cubic RuTi [Pm-3m], vacancy-mediated migration of Cd, on Ti's site, paired with a vacancy of Ti by DFT (r2SCAN) (remark: not checked against measurements; may not be converged with the cell's size) -> solute–vacancy binding enthalpy at 0 K (positive when the pair is bound) -0.22 eV